formula & symmetry & system & functional & remark & result \\
\hline
tetragonal Mn8Al7As & I4/mmm, #139 & near configuration & GGA-PBEsol & - & near-Fermi-level density of states (DOS, window half-width ≈ 0.4 eV) 0.955 states/eV per atom; spin polarization near E_F -74.49 %; cell spin magnetic moment 24.92 μB; highest spin moment of any atom 1.857 μB \\
AgPdAuSn4 & P2/m & - & LDA & - & near-Fermi-level density of states (DOS, window half-width ≈ 0.4 eV) 0.389 states/eV per atom \\
BaPt2Ga2 & P4/nmm & neutral Ba vacancy, 30-atom cell & HSE & - & near-Fermi-level density of states (DOS, window half-width ≈ 0.4 eV) 0.428 states/eV per atom \\
hexagonal Ti6CoIn2 & P-62m, #189 & Pb-for-In substitution, 1 of 6 replaced & GGA-PBEsol & - & near-Fermi-level density of states (DOS, window half-width ≈ 0.4 eV) 1.239 states/eV per atom \\
enargite-type Cu3SbS4 & - & Cr-for-Sb substitution, 1 of 4 replaced & HSE & - & near-Fermi-level density of states (DOS, window half-width ≈ 0.4 eV) 0.262 states/eV per atom; spin polarization near E_F 23.79 %; cell spin magnetic moment 1.331 μB; highest spin moment of any atom 2.444 μB \\
monoclinic SrAu6Ga2 & C2/m, #12 & neutral Sr vacancy, supercell size: 36 atoms & r²SCAN & - & near-Fermi-level density of states (DOS, window half-width ≈ 0.4 eV) 0.325 states/eV per atom \\
Ga3AlN3As & Cm & Zn substituting for Al (site 1 of 2), 1 in 4 & LDA & - & near-Fermi-level density of states (DOS, window half-width ≈ 0.4 eV) 0.051 states/eV per atom \\
V2RhPt & Cmmm & neutral V-on-Pt antisite, 32-atom cell & r²SCAN+SOC & - & near-Fermi-level density of states (DOS, window half-width ≈ 0.4 eV) 0.921 states/eV per atom \\
tetragonal YRuZn2 & I4/mmm, #139 & neutral Zn vacancy, supercell size: 32 atoms & WC & - & near-Fermi-level density of states (DOS, window half-width ≈ 0.4 eV) 0.403 states/eV per atom \\
tetragonal Zr2IrCo & P4/mmm, #123 & Ti-for-Zr substitution, 1 of 16 replaced & HSE & not the ground state & near-Fermi-level density of states (DOS, window half-width ≈ 0.4 eV) 0.393 states/eV per atom; spin polarization near E_F 45.12 %; cell spin magnetic moment 14.99 μB; highest spin moment of any atom 1.897 μB \\
triclinic Sr3NiAg & P-1, #2 & - & HSE & - & near-Fermi-level density of states (DOS, window half-width ≈ 0.4 eV) 0.670 states/eV per atom \\
triclinic Ba2Ru3O10 & P-1, #2 & - & HSE & - & near-Fermi-level density of states (DOS, window half-width ≈ 0.4 eV) 0.321 states/eV per atom \\
cubic perovskite BaMoO3 & - & Mn-for-Mo substitution, 1 of 8 replaced & GGA-PBEsol & - & near-Fermi-level density of states (DOS, window half-width ≈ 0.4 eV) 0.365 states/eV per atom; cell spin magnetic moment 4.554 μB; highest spin moment of any atom 3.412 μB \\
tetragonal Ca5Ge3 & I4/mcm, #140 & neutral Ca vacancy (5-fold site), supercell size: 32 atoms & GGA-PBEsol & doubtful: the average over energy may be far from the value at the Fermi level itself, and can even change the other way & near-Fermi-level density of states (DOS, window half-width ≈ 0.4 eV) 0.564 states/eV per atom \\
orthorhombic Hf2ZrTaSi2 & Fmm2, #42 & Nb-for-Hf substitution, 1 of 12 replaced & MS-B86bl & - & near-Fermi-level density of states (DOS, window half-width ≈ 0.4 eV) 0.451 states/eV per atom \\
NiNb2S4Se2 & C2/m & - & GGA-PBEsol & - & near-Fermi-level density of states (DOS, window half-width ≈ 0.4 eV) 0.198 states/eV per atom \\